First-principles data

| Crystal | Space group | Functional | Result |
|---|---|---|---|
| ordered Ga$_{1.5}$Al$_{0.5}$PBi | P3m1, no. 156 | PET-MAD-S 1.6 (machine-learned potential) | bulk modulus 55 GPa |
| MoZn2Al | P4/mmm | HSE06 | volume 14.4 Å³ per atom |